Simulation summary

r²SCAN predicts that CuMg<sub>4</sub>Rh (space group P4/mmm) has a mean Bader charge (Mg) of 1.42 e, a mean Bader charge (Rh) of -3.10 e and a mean Bader charge (Cu) of -2.60 e.
r²SCAN gives AgBa<sub>2</sub>O<sub>3</sub> (space group Immm) a mean Bader charge (Ag) of 0.74 e, a mean Bader charge (Ba) of 1.52 e and a mean Bader charge (O) of -1.26 e.